DFT results

Formula, Symmetry, System, Theory, Remark, Indium-115 isotropic HFC constant [MHz], Anisotropic ¹¹⁵In hyperfine interaction constant b (A∥ = a + 2b) [MHz]
bixbyite diindium trioxide, -, "V_In–Mg_In, charge -1, spin 1/2, on the In site with 6 O at a mean 2.18 Å and the In site with 6 O at a mean 2.19 Å, about C1 symmetry, nucleus: In with 6 O at 2.09 to 2.49 Å, 3.33 Å from the atom with the most spin", DD-PBE0 on HSE06 geometries, the isotropic part lacks core polarization, -31.3, 1.09
cubic indium monophosphide, F-43m, "P_i defect, charge 0, spin 1/2, about Cs symmetry, nucleus: In with 5 P at 2.53 to 2.93 Å, 2.93 Å from the atom with the most spin, mean of 2 alike", r2SCAN on HSE06 geometries, the isotropic part lacks core polarization; in a test radical the isotropic part was over 25% off the all-electron value, -25.2, -5.98
indium gallium zinc oxide, P2/m, "Se_O defect, Ga and Zn ordered in rows, charge +1, spin 1/2, on the O site with 2 Ga and 2 Zn at a mean 2.03 Å, about Cs symmetry, nucleus: In with 6 O at 2.12 to 2.27 Å, 3.44 Å from the atom with the most spin", PBEsol on HSE06 geometries, this charge is never the stable one; the isotropic part lacks core polarization, -19.6, -0.28